DFT results

Compound & Space group & Case & Method & Remark & Result \\
\hline
OH-covered (0001) face of α-Al2O3 bearing 15.3 bridging OH groups per square nanometre & - & ordered monolayer of the silanetriol C8H20O3Si (O-H* + R-Si(OH)3 → O-Si(OH)2R* + H2O, R = octyl), areal density 5.11 nm⁻², 1-molecule supercell & r2SCAN+rVV10 on rev-vdW-DF2 geometries & not checked against measurements; the silanes aren't cross-linked & monolayer formation energy per molecule from the uncoated substrate and the vapor (negative values favorable) -0.61 eV \\
Ta3Ni2Si & Fd-3m, no. 227 & r2SCAN-relaxed structure & r2SCAN with spin–orbit coupling & - & ρλ at constant λ 39.1 ×10⁻¹⁶ Ω m² \\
β-Si3N4 & P63/m & vacancy of N, charge +2, spin 1/2, on the N site with 3 Si at a mean 1.73 Å, about Cs symmetry, nucleus: N with 3 Si at 1.68 to 1.76 Å, 4.71 Å from the atom with the most spin & hybrid DFT (HSE06) & this charge is never the stable one & site-projected net spin of p character (PAW sphere) 0.025 electrons \\
SiHMe3 adsorbed on bare β-Ga2O3(010) & - & coverage 0.73 per nm², intact & r2SCAN+rVV10 & the surface is metastable, as it has a lower form; at best metastable, as a reacted form is lower in r2SCAN+rVV10 & energy cost of deforming the surface to its adsorbed geometry 0.18 eV; adsorbate deformation energy 0.16 eV; interaction energy (E_int) of the distorted fragments, adsorbate and surface -1.51 eV; nonlocal vdW term of the adsorption energy -0.34 eV \\
free pair of neutral sulfur and calcium atoms & - & most stable electronic state found & scalar-relativistic r2SCAN & - & energy difference ΔE between the second-lowest and lowest electronic configurations found at a separation of 0.15 Å 0.57 eV; energy difference ΔE between the second-lowest and lowest electronic configurations found at a separation of 0.2 Å 0.35 eV; energy difference ΔE between the second-lowest and lowest electronic configurations found at a separation of 0.25 Å 0.03 eV; energy difference ΔE between the second-lowest and lowest electronic configurations found at a separation of 0.3 Å 0.05 eV; energy difference ΔE between the second-lowest and lowest electronic configurations found at a separation of 0.35 Å 0.42 eV; energy difference ΔE between the second-lowest and lowest electronic configurations found at a separation of 0.7 Å 0.08 eV \\
AlN(0001), with NH2 on three in four of the top Al atoms and NH3 on the rest & - & reaction N-H* + HfCp(OMe)3 → N-Hf(C5H5)(OMe)2* + MeOH (HfCp(OMe)3 = (cyclopentadienyl)trimethoxohafnium), 1.00 nm² cell, gas at 10 Pa & transition-state theory on optB88-vdW//r2SCAN+rVV10 & r2SCAN+rVV10 missed its lab check on sticking probabilities; a lower path may exist; the polar slab has an unscreened field & Arrhenius activation energy at 250 °C, relative to the adsorbed state 1.25 eV; log10 k_fwd (k_fwd in s⁻¹, adsorbed reactant) at 250 °C -0.9; log10 k_r (reverse reaction, k_r in s⁻¹) at 250 °C 6.7; log10 of the probability of reaction per gas-surface collision at 250 °C -13.5 \\
the reaction CCHCHCHC* → CHCHCHC* + C* on Ni/Si-terminated NiSi(010) (axes b < a < c) & - & - & r2SCAN+rVV10//rev-vdW-DF2 & the same calculation in rev-vdW-DF2 missed its lab check; the surface itself rearranges & activation energy from the adsorbed reactant 1.54 eV \\
GaAs & F-43m, no. 216 & ordered substitutional alloy with Zn occupying 1/8 of the Ga sites, Ga7ZnAs8 (F-43m), uncharged cell, pure shear stress on (111) along [11-2], other stresses zero & DFT (r2SCAN) & - & elastic strain energy per atom at a shear strain of 42% 260.7 meV per atom; elastic strain energy per atom at a shear strain of 45.5% 291.8 meV per atom \\
amorphous InGaZnO4 of low density (4.75 g/cm³) & - & O atom (bonded to 2 In, 1 Ga and 1 Zn; to 2 In and 1 Ga without the defect; 3.32 Å from the defect) at an O vacancy (charge 0; the missing O was bonded to 2 In and 1 Ga; nearest metals In at 1.5 Å, Ga at 1.9 Å, Zn at 3.0 Å, In at 3.1 Å and Ga at 3.4 Å) & LAK on r2SCAN geometries & such values missed their lab check; a learned potential made the glass; includes a lasting rearrangement of the glass & C_Q(¹⁷O) 3.30 MHz \\
Si & - & Al_{Si}-C_{i} pair, most stable configuration of each charge state & DD-r2SCAN & - & lowest diagonal component of the elastic dipole tensor in its principal axes, for charge state -1 and a Fermi level at the valence band edge (positive if it swells the crystal) -4.5 eV; P_2 (principal elastic dipole components ordered P_1 ≤ P_2 ≤ P_3, positive = expansive), q = -1, E_F = E_VBM 7.7 eV; largest principal value of the elastic dipole tensor in charge state -1 with the Fermi level at the VBM (positive for lattice expansion) 19.0 eV \\
gaseous CF2Cl⁻ & - & singlet, anion of: chlorodifluoromethyl radical & ωB97X-D3(BJ) & - & harmonic vibrational frequency of mode 1 of 6 (ascending order) 150 cm⁻¹; harmonic vibrational frequency of mode 2 of 6 (ascending order) 269 cm⁻¹; harmonic vibrational frequency of mode 3 of 6 (ascending order) 484 cm⁻¹; harmonic vibrational frequency of mode 4 of 6 (ascending order) 594 cm⁻¹; harmonic vibrational frequency of mode 5 of 6 (ascending order) 896 cm⁻¹; harmonic vibrational frequency of mode 6 of 6 (ascending order) 1029 cm⁻¹ \\
N vacancy close to the Si(001)/Si2N2O interface & - & within a-Si2N2O, 0.7 Å beyond interface 2, first shell of 3 Si & TASK & one site in one model; shallow levels aren't counted; the defect moves or rebonds away from this site & stable charge state q for E_F = E_V (Si) 1 e; q(E_F = E_C), Si -1 e \\
amorphous mixed oxide of indium, gallium and zinc in the atomic proportions 3:1:1 & - & In atom (bonded to 5 O and 1 H; to 6 O without the defect; 1.94 Å from the defect) at interstitial H (charge -1; as H on metal; nearest metals Zn at 1.7 Å, In at 1.9 Å, In at 3.0 Å, In at 3.3 Å and Ga at 3.4 Å) & DFT (r2SCAN) & such values missed their lab check, which had only other elements; a learned potential made the glass; usually not the lowest form at this charge; the sign means little, as η is near 1 & QCC C_Q for In-115 191 MHz; EFG asymmetry parameter η 0.99 \\
one extra H2O molecule (intact or dissociated into two OH groups) in amorphous In-Ga-Zn-O (In:Ga:Zn = 1:3:6) & - & at a site beside a void where it rests at charge 0 as two hydroxyls, with O bonded to Zn at 1.93 Å, Zn at 1.93 Å, and O bonded to Ga at 1.86 Å, Zn at 1.92 Å & HSE06 (relaxed in HSE06) & a learned potential made the glass; not checked against measurements, and a related check on crystals missed; one site in one model; includes a lasting rearrangement of the glass & energy difference ΔE (two hydroxyls minus intact molecule) -0.62 eV \\
intermediate in the aqueous cleavage of the Si-F bond of SiH3-F by OH⁻ & - & 3 further explicit waters, etchant at 1 mol/L, associative path; at this point: adduct & ωB97M-V/SMD//B3LYP-D4 & - & Wiberg bond order (WBO) of the silicon–fluorine bond to the leaving group 0.41; IAO partial charge of the central Si 1.07 e; q_IAO(leaving F) -0.71 e; Wiberg bond index of the newly formed Si–O bond 0.47 \\
LuPt2Si & Pnma, no. 62 & structure relaxed with r2SCAN, axes chosen so that a > b > c & LAK + Boltzmann transport with a constant mean free path & the same calculation in r2SCAN missed its lab check & ordinary R_H (B ∥ a, B → 0, 295 K) -2.23 ×10⁻¹⁰ m³/C; weak-field ordinary Hall coefficient at 295 K with the magnetic field along the b axis -6.07 ×10⁻¹⁰ m³/C; normal Hall coefficient at 295 K in a weak magnetic field parallel to c (negative for n-type conduction) -1.35 ×10⁻¹⁰ m³/C; ordinary R_H at 295 K (low-field limit, directional average, negative if electron-like) -3.22 ×10⁻¹⁰ m³/C \\
alpha-quartz SiO2 & - & O_{i}-O_{i} pair, charge +1, C1 but nearly C2 symmetry, atom: the other of the defect's two O, with 1 O as neighbours & DFT (r2SCAN) & - & largest eigenvalue of the on-site force-constant matrix (all other atoms held fixed) 86.6 eV/Å²; middle eigenvalue of the on-site force-constant matrix with all other atoms held fixed 10.5 eV/Å²; lowest eigenvalue of the single-atom Hessian (all other atoms frozen) 2.65 eV/Å² \\
Ge cluster model GeH2F-GeH3 undergoing Ge-Ge oxidation by peroxyacetic acid in water & - & 1 M etchant, +3 explicit H2O, multi-step oxidation & PBE0-D3(BJ)/SMD//B3LYP-D4 & this method missed its lab check; the change with temperature is unreliable; ωB97M-V's barriers for Ge and SiGe are far above those from measured etch rates & log10 of the per-bond transition state theory rate in s⁻¹ at 80 °C in 1 M etchant -4.5 \\
wurtzite GaN & P63mc & Pt on Ga's site, neutral, 3 unpaired electrons, 1e20 defects/cm³, averaged over directions & r2SCAN + T-matrix and Boltzmann transport & this method missed its lab check; leaves out scattering by the defect's spin or reorientation & phonon thermal conductivity at 300 K with the defect's mass mismatch but unchanged force constants 110 W/m-K; LTC at 300 K with the defect modelled solely by changes in interatomic force constants 139 W/m-K \\
AlH2(N(CH3)3)(ads) → AlH2(ads) + N(CH3)3(ads) on Al3Sc(111) (Al/Sc-terminated) & - & - & harmonic transition-state theory on RPBE//rev-vdW-DF2 & - & log₁₀ of the forward rate constant k_f (s⁻¹) at 200 °C 8.3; log₁₀ of the forward rate constant k_f (s⁻¹) at 300 °C 9.2; log₁₀ of the forward rate constant k_f (s⁻¹) at 400 °C 9.9; log10 of the backward rate constant in site⁻¹ s⁻¹ at 300 °C and unit coverages 10.5 \\
P21/c Hf0.5Zr0.5O2 with 6.25% of the cations replaced by La, charge-balanced by O vacancies at 1.56% site concentration & - & 0 GPa, Hf15Zr15La2O63 quasirandom supercell, single configuration & r2SCAN+rVV10 & not checked against measurements & bulk modulus (Voigt–Reuss–Hill average) 159 GPa; Hill average of the shear modulus, μ_H 92 GPa \\
Si dangling bond (backed by three O) with added Cl near the interface of SiO2 on Si0.75Ge0.25(110) strained to Si & - & 4.3 Å from interface 2 on the amorphous SiO2 side & HISS & one site in one model; shallow levels aren't counted; a lower structure may be missing & charge state stable throughout the band gap of Si0.75Ge0.25 0.00 e \\
4H-SiC & - & vanadium on the C site, 4H polytype, V displaced from the quasi-cubic C site into a vacancy-interstitial-like configuration, q = +3 & hybrid DFT (HSE06) & from a small supercell, whose images affect the defect strongly & distance r(V–Si) to the 4th nearest Si (counting atoms neighbouring V or its site before relaxation) 3.43 angstrom; k_stretch(V–Si) for the 4th closest Si to V among those adjacent to it or to its initial site -1.1 eV/Å² \\
aqueous conversion of [Ba(HO2)(OH)(H2O)5] (capped octahedral, singlet, ligand bound by 1 O, protonated at O) to [Ba(HO2)(OH)(H2O)7] (capped square antiprismatic, singlet, ligand bound by 1 O, protonated at O) & - & balanced by liquid water; ligand, in any protonation state: peroxide & ωB97M-V/SMD//B3LYP-D4 with 12 explicit outer waters and a learned potential's vibrations & not checked against measurements; unsure by about 10 kJ/mol & standard Gibbs energy difference (products − reactants) at 25 °C 14.0 kJ/mol \\
thermal ALD of TiSi2 on Si-terminated C54-TiSi2(111) from Ti(N(CH3)2)2Cl2, then SiH2I2 & - & doses: 10 Pa for 2 s then 100 Pa for 10 s, with 5 s purges & a mean-field microkinetic model on RPBE//rev-vdW-DF2 (worse than guessing on published processes) & this model missed its lab check; growth from the precursor alone may be false; the model has no sink for the precursor's carbon, so any that stays limits growth; some by-products' volatility is assumed; saturation is unsure, as dense layers rebuild the surface; no growth of TiSi2; that may be false, as this functional puts deposition too far uphill & net Si GPC at 100 °C 0.00 atoms/nm²; net Ti GPC at 100 °C 0.00 atoms/nm²; net Si GPC at 200 °C 0.00 atoms/nm²; net Ti GPC at 200 °C 0.00 atoms/nm² \\
Sr-doped tetragonal (P42/nmc) Hf0.5Zr0.5O2 with Sr on 6.25% of cation sites and compensating vacancies on 3.12% of O sites & - & 0 GPa, Hf15Zr15Sr2O62 quasirandom supercell, single configuration & r2SCAN+rVV10 & not checked against measurements; the tetragonal cell is distorted, and is tetragonal only on average & smallest of the three pseudocubic lattice parameters 5.109 angstrom; pseudocubic lattice parameter b_pc, with a_pc ≤ b_pc ≤ c_pc 5.121 angstrom; max(a_pc, b_pc, c_pc) 5.168 angstrom \\
[Ti(C2H4NO2)(OH)3(H2O)] in water & - & octahedral, singlet, ligand bound by 1 amine N and 1 carboxyl O; ligand, in any protonation state: glycinate & B3LYP-D4/C-PCM with 12 explicit outer waters & - & mean titanium–carboxyl oxygen bond length 2.061 angstrom; mean length of the Ti–N bonds to the ligand's amine donors 2.261 angstrom; average titanium–hydroxide bond distance 1.839 angstrom; d_avg(Ti–OH₂) 2.284 angstrom; no. of H-bonds donated to outer H₂O 6; number of H-bonds accepted by the solute from the outer waters 5 \\
adsorbate-free Ag(111) surface & - & ordered monolayer of the phosphonic acid C18H39O3P (R-PO(OH)2 → RPO3H* + ½ H2, R = octadecyl), areal density 4.63 nm⁻², 1-molecule supercell & r2SCAN+rVV10 on rev-vdW-DF2 geometries & this kind of calculation missed its lab check; such changes were mostly too negative & work function shift relative to the uncoated surface -0.71 eV \\
germanium-doped tetragonal-phase ZrO2 (P42/nmc), doping level 18.8% of cation sites & - & 0 GPa, Zr26Ge6O64 quasirandom supercell, single configuration & DFT (LDA) & not checked against measurements & tr(ε_∞)/3 5.38 \\
amorphous HfO2 with 6.7 OH per nm² & - & H2O adsorbed on a full inhibitor layer of ethanol (bound by EtOH + OH* → C2H5O* + H2O; 5.9 per nm²), 1.19 nm² cell & ωB97M-V//r2SCAN+rVV10 & r2SCAN+rVV10 missed its lab check on layers' densities and losses; one patch of a glass that a learned potential made; the reference surface relaxed to a lower form & molecular adsorption energy, E(surface + molecule) − E(surface) − E(molecule) -1.13 eV \\
adsorbate-free Ru(0001) surface & - & ordered monolayer of the phosphonic acid C6H7O3P (R-PO(OH)2 → RPO3* + H2, R = phenyl), areal density 3.17 nm⁻², 1-molecule supercell & BEEF-vdW on rev-vdW-DF2 geometries & this kind of calculation missed its lab check; such changes were mostly too negative & work function shift relative to the uncoated surface -1.03 eV \\
free pair of neutral rubidium and cadmium atoms & - & lowest-energy state found, with respect to the isolated atoms & scalar-relativistic Hartree-Fock & not checked against measurements & E_int at R = 0.3 Å 10587.5 eV; E_int at R = 0.35 Å 7214.5 eV; E_int at R = 0.4 Å 5106.3 eV; E_int at R = 0.45 Å 3593.2 eV; E_int at R = 0.5 Å 2604.5 eV; E_int at R = 0.6 Å 1485.1 eV \\